Simulation summary

Task: estimate the DFT (r2SCAN) result for Be15TlGe16P32 (P-4).
Answer: density 3.63 g/cm³, energy above competing phases 29 meV/atom, cohesive energy 3.88 eV/atom and states at Fermi level 0.09 per eV per atom